tetragonal Ta5Fe [P4/mmm, No. 123] by GGA-PBEsol → bulk elastic modulus 217 GPa
Np2Te5 [P42/nmc], +1.5% uniaxial strain along [110], other dimensions held by GGA-PBEsol → mean NN distance 3.008 Å, shortest Te–neighbor distance in the first coordination shell 2.915 Å, largest Te–ligand distance in the first coordination shell 3.400 Å
Na3VSSe3 [R3m] by PET-OMat-S+D3(BJ) (machine-learned potential) → second-order elastic constant C11 9.96 GPa, second-order elastic constant C12 5.45 GPa, second-order elastic constant C13 9.55 GPa, second-order elastic constant C33 14.73 GPa, second-order elastic constant C44 6.27 GPa
monoclinic Pt2Ni3Al5 [C2/m, No. 12], biaxially strained by +3% in the (001) plane by PET-OMAD-S (machine-learned potential) → mean atomic volume 13.3 Å^3/atom